* Si3≡Si• dangling bond near the SiO2/Si(001) interface, model 3, 0.8 Å into the Si from interface 2, total charge 0, reaction: Si• + H2O → Si-OH + H: r2SCAN+rVV10 + transition-state theory with a kT/h prefactor (remark: one path at one site in one model; the bonds that change differ from those named; the released atom ends up bonded, not free; an end point may not be fully relaxed; the path dips below its end; the products have a lower arrangement; not checked against measurements) log10(k_rev/s⁻¹) with zero-point energy correction at 125 °C 3.7, log10(k_rev/s⁻¹) with zero-point energy correction at 400 °C 7.7
* Si dangling-bond defect (nearest neighbors: two O, one Si) near the Si0.75Ge0.25(110)/SiO2 interface with the Si0.75Ge0.25 epitaxially strained to Si, 1.4 Å into the amorphous SiO2 from interface 1, total charge 0, reaction: Si-H + NH3 → Si-NH2 + H2: HSE06 + transition-state theory with a kT/h prefactor (remark: one path at one site in one model; an end point may not be fully relaxed; more than one step, with one saddle converged; not checked against measurements) log10(k_rev/s⁻¹) with zero-point energy correction at 125 °C 2.5, log10(k_rev/s⁻¹) with zero-point energy correction at 400 °C 7.0
* a Ga dangling bond (backed by three N) near the interface of SiO2 on the polar faces of GaN, 0.7 Å into the GaN from interface 1, the Ga face, (0001), of GaN against SiO2, total charge 0, reaction: among the atoms of Ga-H + H′2, a step that breaks Ga-O, Ga-H and H-H and forms Ga-H and H-H: RPBE + transition-state theory with a kT/h prefactor (remark: one path at one site in one model; a more direct path may be much lower; the products have a lower arrangement; not checked against measurements) log10(k_rev/s⁻¹) with zero-point energy correction at 125 °C 11.0, log10(k_rev/s⁻¹) with zero-point energy correction at 400 °C 12.0
* V_O near the interfaces of SiO2 on the two polar faces of 4H-SiC, 3.5 Å into the amorphous SiO2 from interface 1, the Si face, (0001), of 4H-SiC against SiO2, total charge +1, reaction: Si-H-Si → Si-Si + H on a nearby anion: r2SCAN + transition-state theory with a kT/h prefactor (remark: one path at one site in one model; the products have a lower arrangement; not checked against measurements) log10(k_rev/s⁻¹) with zero-point energy correction at 125 °C -4.3, log10(k_rev/s⁻¹) with zero-point energy correction at 400 °C 3.0
* •Si≡Si3 defect near the HfO2/Si(001) interface, 0.6 Å into the Si from interface 1, the upper (001) face of Si against HfO2, total charge +1, reaction: Si-H → bare Si + H in a nearby bond: HSE06 + transition-state theory with a kT/h prefactor (remark: one path at one site in one model; this method missed its lab check) log10(k_rev/s⁻¹) with zero-point energy correction at 125 °C 1.3, log10(k_rev/s⁻¹) with zero-point energy correction at 400 °C 6.3
* dangling orbital on arsenic back-bonded to one In and two Ga atoms close to where Al2O3 meets the In0.5Ga0.5As(110) surface, 1.1 Å into the In0.5Ga0.5As from interface 2, the lower (110) face of In0.5Ga0.5As against Al2O3, total charge 0, reaction: As-H → bare As + H in a nearby bond: HSE06 + transition-state theory with a kT/h prefactor (remark: one path at one site in one model; the bonds that change differ from those named; the products have a lower arrangement; not checked against measurements) log10(k_rev/s⁻¹) with zero-point energy correction at 125 °C 8.2, log10(k_rev/s⁻¹) with zero-point energy correction at 400 °C 10.4
* an N dangling bond (backed by two Si) near the interface of Si2N2O on Si(001), 4.7 Å into the amorphous Si2N2O from interface 2, total charge 0, reaction: N• + H2 → N-H + H: HSE06 + transition-state theory with a kT/h prefactor (remark: one path at one site in one model; the released atom ends up bonded, not free; r2SCAN's zero-point terms may not suit the hybrids; not checked against measurements) log10(k_rev/s⁻¹) with zero-point energy correction at 125 °C -0.3, log10(k_rev/s⁻¹) with zero-point energy correction at 400 °C 5.3
* a Si dangling bond (backed by two Ge and one O) near the interface of HfO2/SiO2 on Si0.75Ge0.25(001) strained to Si, 0.4 Å into the Si0.75Ge0.25 from interface 4, the lower (001) face of Si0.75Ge0.25 against SiO2, total charge 0, reaction: Si• + HF → Si-F + H: LC-ωPBE + transition-state theory with a kT/h prefactor (remark: one path at one site in one model; the released atom ends up bonded, not free; an end point may not be fully relaxed; more than one step, with one saddle converged; not checked against measurements) log10(k_rev/s⁻¹) with zero-point energy correction at 125 °C -21.2, log10(k_rev/s⁻¹) with zero-point energy correction at 400 °C -7.0